Computed values

* amorphous InGaZnO4 (cooled at 3 K/ps), O atom (neighbours Ga at 1.83 Å (which has 4 O), Zn at 1.89 Å (4 O), Ga at 2.00 Å (4 O), In at 2.65 Å (6 O); 2.06 Å from the defect) at an O vacancy (charge +2; the missing O was bonded to 2 Ga and 1 Zn; nearest metals Ga at 1.9 Å, Zn at 1.9 Å, Ga at 2.0 Å, Zn at 3.2 Å and Zn at 3.3 Å), 1 eV broadening, energy scale calibrated to ZnO's measured peak: LAK with a full core hole on r2SCAN geometries (remark: not checked against measurements; a learned potential made the glass) cross-section at the top of the only O K-edge NEXAFS peak 1.19 Mb